- (0 0 1) rock salt SrO surface (Fm-3m, cubic), 7.7 Å film: rigid-ion Morse (force field) surface energy per unit area 0.59 J/m²
- NbSnS4 (P2/m), neutral Sn interstitial, 24-atom cell: PBE+D3(BJ) average DOS within approximately ±0.4 eV of the Fermi level 0.340 states/eV per atom